{"formula": "Au5Pb", "sg": "R32", "xc": "HSE06", "minimum optical phonon frequency ω_min at the Γ point (imaginary modes negative) [cm⁻¹]": 32.96}